Computed values

HISS run on Sn in place of Ga near the interface of amorphous SiO2 atop amorphous InGaZnO4 in model 2, d_int = 3.9 Å (in a-InGaZnO4, from interface #1) (remark: one site in one model; shallow levels aren't counted) finished: stable charge q between the valence and conduction band edges of a-InGaZnO4 = 1 e